Relaxed structures from a DFT study of the gas-phase protolysis MnCp2 + PH3 → Mn(PH2)Cp + CpH

They can include metastable forms and fragments. Learned potentials proposed many of the starting structures.

A free molecule (5 C, 7 H, 1 Mn and 1 P atoms, sextet), relaxed in ωB97X-D3(BJ):
14
pbc="F F F"
Mn 0.223 0.302 0.848
C -1.161 -0.708 -0.764
H -2.062 -1.256 -0.484
C -1.087 0.681 -1.068
H -1.921 1.384 -1.061
C 0.262 0.987 -1.404
H 0.643 1.965 -1.7
C 1.022 -0.212 -1.306
H 2.088 -0.314 -1.514
C 0.142 -1.26 -0.912
H 0.416 -2.305 -0.763
P 0.707 0.805 3.14
H -0.576 0.394 3.6
H 1.306 -0.462 3.389

The products' complex (10 C, 13 H, 1 Mn and 1 P atoms, sextet), relaxed in ωB97X-D3(BJ):
25
pbc="F F F"
Mn 0.654 -0.277 0.006
C 0.36 -1.942 -1.7
H -0.273 -2.815 -1.533
C -0.066 -0.685 -2.218
H -1.079 -0.432 -2.531
C 1.074 0.165 -2.303
H 1.086 1.189 -2.68
C 2.205 -0.576 -1.854
H 3.229 -0.205 -1.791
C 1.765 -1.873 -1.487
H 2.39 -2.67 -1.081
C -1.279 1.431 2.191
H -2.008 1.978 2.818
C -1.894 0.157 1.685
H -2.211 -0.667 2.327
C -2.03 0.224 0.338
H -2.49 -0.531 -0.303
C -1.468 1.51 -0.134
H -1.451 1.839 -1.175
C -1.002 2.203 0.933
H -0.53 3.186 0.91
P 1.72 -0.192 2.182
H -0.383 1.279 2.817
H 0.909 -1.216 2.75
H 2.772 -1.081 1.834
